Simulation summary

Calculations on a surface Ru atom (bonded to H, 6 Al and 4 Ru, and to 2 C of the adsorbate; 0.2 Å above the adsorbate-free surface's top heavy atom) beside reacted ZnEt2 (split into C2H5Zn (on Ru) and C2H5 (on Ru)) on pristine RuAl(110) (adsorption density 1.00 nm⁻²) with r2SCAN ΔSCF on r2SCAN+rVV10 geometries (remark: its lab check passed, but had no case like this; other products may be lower) yield a ΔBE(Ru 3d5/2) vs. the substrate peak of 0.48 eV, an initial-state Ru 3d5/2 chemical shift referenced to the substrate signal of 0.53 eV and a Ru 3d5/2 core-level shift from the substrate line (final-state part only) of -0.05 eV.